WSSe [R3m] by PBE+D3(BJ) → atomic volume 18.5 Å^3/atom
cubic Mn3Fe5 [Im-3m, #229] by SCAN (remark: doubtful: it includes the strain energy of another functional's geometry) → E_form 0.22 eV per atom